CrRb2F4 (I4/mmm, #139) | r²SCAN+rVV10 | magnetization M 0.57 Bohr magnetons per atom
Ni2RhSc (P4/mmm, #123) | DFT-PBEsol | magnetization M 0.17 Bohr magnetons per atom
Co5Ti (Cmmm, #65), lattice fixed to that of TiIr5 | DFT (r2SCAN) (remark: doubtful) | magnetization M 1.29 Bohr magnetons per atom
AlIrCoTi (Pmmm, #47) | LAK | magnetization M 0.25 Bohr magnetons per atom
NiCo3Rh2 (C2/m, #12), +2% uniaxial deformation along [001], cell otherwise fixed | hybrid DFT (HSE06) | magnetization M 1.56 Bohr magnetons per atom
VZr2 (P6/mmm) | DFT (r2SCAN) | magnetization M 0.45 Bohr magnetons per atom
MoV2TiO6 (R3, #146) | LDA+U (remark: doubtful) | magnetization M 0.20 Bohr magnetons per atom
CoPd2Cs2S4 (Fmmm, #69) | hybrid DFT (HSE06) | magnetization M 0.11 Bohr magnetons per atom
InNiCoHf (I-4m2, #119) | DFT (r2SCAN) | magnetization M 0.49 Bohr magnetons per atom
Sn2RuMn5Sc4 (C2/m, #12) | hybrid DFT (HSE06) | magnetization M 1.57 Bohr magnetons per atom
MnLiCsTe2 (I-4m2, #119), (001) biaxial strain, ε = -1.6% | DFT (r2SCAN) (remark: not the ground state) | magnetization M 1.00 Bohr magnetons per atom
MnInCd (Pmmm) | hybrid DFT (HSE06) | magnetization M 0.00 Bohr magnetons per atom